Simulation summary

crystal	symmetry	case	method	remark	result
the aqueous equilibrium [Ag(C2H8N2)(H2O)2]⁺ ⇌ [Ag(C2H8N2)(OH)] + H2O + H⁺	-	ligand, in any protonation state: ethylenediamine	PBE0-D3(BJ)/SMD//B3LYP-D4 with 12 explicit outer waters	the same calculation in ωB97M-V/SMD missed its lab check; the method's mean absolute error on like measurements is 2.2 log units	pKa at 25 °C 8.1
the reaction RuH2(PF3)4* → RuH2(PF3)3* + PF3* on Ru(0001) precovered with 7.5 O per nm²	-	1.59 nm² cell	harmonic transition-state theory on r²SCAN+rVV10//rev-vdW-DF2	the same calculation in rev-vdW-DF2 missed its lab check on clean surfaces' barriers; an adsorbed state may be short-lived; it may split as it lands; an earlier saddle may be higher; may be too fast, as any rise to the separated fragments isn't counted; further bonds break past the saddle	log10 of the forward rate constant in s⁻¹ (200 °C) 9.6; log10 of the forward rate constant in s⁻¹ (300 °C) 10.1; log10 of the forward rate constant in s⁻¹ (400 °C) 10.4
monoclinic zirconium dioxide	-	substitutional Mg impurity at the Zr site neighboring a substitutional C impurity at the O site (Mg(Zr)–C(O)), charge 0, spin 1, on the O site with 3 Zr at a mean 2.09 Å, about C1 symmetry, nucleus: O with 3 Zr at 2.03 to 2.13 Å, 2.76 Å from the atom with the most spin	hybrid DFT (HSE06)	-	isotropic ¹⁷O hyperfine coupling a -7.24 MHz; axial ¹⁷O hyperfine coupling b (A∥ = a + 2b) -2.69 MHz; net spin on the atom (in its Voronoi cell) 0.037 electrons; net s spin on the atom (in its PAW sphere) 0.002 electrons; net p spin on the atom (in its PAW sphere) 0.024 electrons
4H-SiC	P63mc	O on C's site next to Sc on Si's site, 4H polytype, charge -1, Cs symmetry, atom: the defect's O, with 2 Si and 1 Sc as neighbours	DFT (r2SCAN)	-	on-site force constant (stiffest axis, with all other atoms held) 36.6 eV/Å²; on-site force constant (middle axis, with all other atoms held) 17.4 eV/Å²; on-site force constant (softest axis, with all other atoms held) 6.46 eV/Å²
adsorbate-free Ir(111)	-	recoil ejection of Ir from the surface, E_recoil = 9.783 eV, directed along the outward normal, on the topmost Ir (9 Ir–Ir bonds to the slab), A_cell = 0.76 nm², T = 0 K, single run	r²SCAN molecular dynamics	-	force pulling the Ir back (at 16.89 fs) 2.63 eV/Å; force pulling the Ir back (at 35.63 fs) 3.04 eV/Å; force pulling the Ir back (at 52.81 fs) 3.44 eV/Å; force pulling the Ir back (at 76.56 fs) 3.65 eV/Å; force pulling the Ir back (at 106.38 fs) 2.64 eV/Å; force pulling the Ir back (at 142.19 fs) 1.60 eV/Å
Al3Os2	I4/mmm	free-standing (110) nanofilm (thickness 2.2 nm), 10-monolayer film, J ∥ [1-1-1], 300 K	RPBE on rescaled r²SCAN geometries	not checked against measurements	ballistic conductance per width 8.76 G₀/nm; ballistic conductance per cross-sectional area 0.305 ×10¹⁵ S/m²; ratio to the bulk's ballistic conductance per area 1.02; ratio to the bulk's conductivity (at the same constant relaxation time) 0.673
an O vacancy with added 2 H near the interface of orthorhombic Hf0.5Zr0.5O2(100) on amorphous SiO2	-	5.7 Å into the amorphous SiO2 from interface 1	hybrid DFT (HSE06)	one site in one model; one charge is only metastable; includes a wider rearrangement of the stack; this method missed its lab check	transition level above valence band of orthorhombic Hf0.5Zr0.5O2 (+2/+1) 5.77 eV
V_Ga(H)_2 defect near the interface of an Al2O3 overlayer on GaN(0001)	-	depth 3.4 Å in the GaN, Ga-polar (0001) face against Al2O3, interface 1	DFT (r2SCAN)	one site in one model; the defect moves or rebonds away from this site; includes a wider rearrangement of the stack; not checked against measurements	passivation reaction energy (negative if exothermic) exchanging atoms with H2 molecules (Fermi level at mid-gap of GaN) -5.00 eV
F_O in a-InGaZnO4 (cooling rate 270 K/ps)	-	fourfold-coordinated O site, originally 1.83 Å from Ga, 2.02 Å from Zn, 2.14 and 2.21 Å from two In	DD-PBE0	a learned potential made the glass; not checked against measurements; one site in one model	Fermi level, counted upwards from the conduction band minimum, at which the ion takes two electrons and parts into a neutral O vacancy and a distant ion (charge +1) -0.18 eV
aqueous cleavage of the Si-N bond of the silicon oxynitride cluster model Si(OSiH3)(NH2)2-NHSiH3 by HF with HCl	-	reactants plus 3 explicit H2O, preformed etchant complex conc. 1 M, associative mechanism	ωB97M-V/C-PCM//B3LYP-D4	this method missed its lab check; the change with temperature is unreliable; probably overstates the barrier, as another protonated group would leave first; ωB97M-V's Si-N barriers are far below those from measured etch rates	log10 of the Eyring rate per bond in s⁻¹ (80 °C, 1 mol/L of preassociated etchant) 7.2
clean Si(100) (p(2×2), buckled dimers)	-	one impact of a neutral 25 eV N atom, impacting along the normal, in-plane distances 1.79 Å from the uppermost Si and 0.84 Å from an Si 1.4 Å below the top, at 0 K	PBEsol on r²SCAN geometries	not checked against measurements; not converged with the k-mesh; one trajectory, not a mean	lasting energy change (of the relaxed slab holding the N and whatever left it, at rest, over the untouched slab and the free projectile) -0.44 eV
the gas-phase ligand exchange InHF2 + AlH3 → InH2F + AlH2F	-	-	r²SCAN-D4//ωB97X-D3(BJ)	not checked against measurements	reaction enthalpy at 298 K -132.4 kJ/mol
Ge(111) surface with each topmost Ge atom bonded to one H atom	-	etch step (*Ge)GeH2F → *GeF + GeH2(g) (GeH2 leaving), A_cell = 1.25 nm²	r²SCAN+rVV10	its k-points omit Γ, so the gap may be too wide	highest occupied level of the slab (before the step, relative to vacuum) -4.82 eV; lowest unoccupied level of the slab (before the step, relative to vacuum) -3.33 eV; highest occupied level of the slab (after the step, with any gaseous product gone, relative to vacuum) -4.99 eV; lowest unoccupied level of the slab (after the step, with any gaseous product gone, relative to vacuum) -3.51 eV
substitutional Ge on the Ta site in amorphous Ta50N32O18	-	arithmetic mean over sites	DFT (r2SCAN)	not checked against measurements; a learned potential made the glass; some hops differ from the host atom's; only 2 sites gave a value; sites were chosen for an easy hop of the host's atom	binding energy to a neighbouring Ta vacancy (positive if they attract) -0.22 eV; activation energy of the vacancy hop relative to Ta's own (barrier difference less binding) -0.02 eV
wurtzite AlN with Ca on 8.33% of the cation sites and Ti on 8.33% of the cation sites	-	(0001) film at +1% biaxial strain, one quasi-random Al40Ca4Ti4N48 cell, lowest unconstrained path found for polarization reversal in 48 formula units	r²SCAN+rVV10	-	volume per cation site (at the transition state) 22.48 Å³; c/a ratio (at the transition state) 1.567; computed band gap (at the transition state) 2.09 eV
tetragonal polymorph of HfO2 (P42/nmc) with 6.25% of its cation sites taken by Mg and 6.25% by Mo	-	fully relaxed, single Hf28Mg2Mo2O64 SQS	DFT (r2SCAN)	the same calculation in r2SCAN+rVV10 missed its lab check; the tetragonal cell is distorted, and is tetragonal only on average	mean static permittivity (at fixed strain) 33.9; lowest principal static permittivity (at fixed strain) 21.1; middle principal static permittivity (at fixed strain) 32.6; highest principal static permittivity (at fixed strain) 48.0